Computed values

1. ordered YSe0.75S0.25 (space group Pm-3m, no. 221): r2SCAN ħω_p (intraband, unscreened) 6.39 eV, energy of the lowest-lying plasmon 2.86 eV, width of the transparent region above the plasmon frequency 0.00 eV, localised surface plasmon Q factor (−ε_1/ε_2) for 633 nm light 3.2, solar absorptance at zero transmittance 26 %, T_vis of a 10 nm film 79 %
2. CaMg4Zn2 (space group R-3m, no. 166): r2SCAN ħω_p (intraband, unscreened) 5.54 eV, lowest unscreened intraband plasma energy over electric-field directions 4.69 eV, energy of the lowest-lying plasmon 10.84 eV, localised surface plasmon Q factor (−ε_1/ε_2) for 633 nm light 1.2, solar absorptance at zero transmittance 25 %, T_vis of a 10 nm film 26 %
3. Pt2Cu (space group Pnma, no. 62): r2SCAN ħω_p (intraband, unscreened) 5.29 eV, lowest unscreened intraband plasma energy over electric-field directions 3.78 eV, localised surface plasmon Q factor (−ε_1/ε_2) for 633 nm light 0.85, solar absorptance at zero transmittance 25 %, T_vis of a 10 nm film 22 %, spectral width of the indefinite-permittivity range 0.00 eV
4. LaNiPdSn2 (space group P4/nmm, no. 129): r2SCAN ħω_p (intraband, unscreened) 4.47 eV, lowest unscreened intraband plasma energy over electric-field directions 3.38 eV, energy of the lowest-lying plasmon 12.70 eV, localised surface plasmon Q factor (−ε_1/ε_2) for 633 nm light 0.32, solar absorptance at zero transmittance 43 %, T_vis of a 10 nm film 40 %
5. Mg3Ga4Al2 (space group C2/m, no. 12): r2SCAN ħω_p (intraband, unscreened) 4.94 eV, lowest unscreened intraband plasma energy over electric-field directions 3.76 eV, energy of the lowest-lying plasmon 13.61 eV, solar absorptance at zero transmittance 35 %, T_vis of a 10 nm film 8 %, spectral width of the indefinite-permittivity range 0.00 eV
6. L10 PdZn (space group P4/mmm): r2SCAN ħω_p (intraband, unscreened) 7.46 eV, lowest unscreened intraband plasma energy over electric-field directions 6.29 eV, localised surface plasmon Q factor (−ε_1/ε_2) for 633 nm light 0.77, solar absorptance at zero transmittance 30 %, T_vis of a 10 nm film 42 %, spectral width of the indefinite-permittivity range 0.00 eV
7. Bi2AsSe (space group R-3m, no. 166): r2SCAN+rVV10 ħω_p (intraband, unscreened) 7.24 eV, lowest unscreened intraband plasma energy over electric-field directions 6.24 eV, energy of the lowest-lying plasmon 6.97 eV, localised surface plasmon Q factor (−ε_1/ε_2) for 633 nm light 1.0, solar absorptance at zero transmittance 21 %, T_vis of a 10 nm film 10 %
8. Pd8SbAs2 (space group C2/m): r2SCAN ħω_p (intraband, unscreened) 4.04 eV, lowest unscreened intraband plasma energy over electric-field directions 3.52 eV, energy of the lowest-lying plasmon 15.05 eV, localised surface plasmon Q factor (−ε_1/ε_2) for 633 nm light 0.32, solar absorptance at zero transmittance 41 %, T_vis of a 10 nm film 30 %